[HSE12] PdCoLaP2 (P4/nmm), (1 1 0) surface, 8.2 Å film (remark: doubtful: it includes the strain energy of another functional's geometry): surface formation energy = 1.4 J/m2